First-principles data

a free-standing (101) film of 8 cation layers cut from polar orthorhombic (Pca21) ZrO2, polar axis c, with 3 NH3 taken up on each face per 37 Å² cell by r2SCAN+rVV10 (remark: not checked against measurements; includes the effect of the field from its faces' net charge; it may have no barrier to the lower form; only metastable) → excess stress per face perpendicular to the cell's 5.06 Å edge (positive if tensile) -0.28 N/m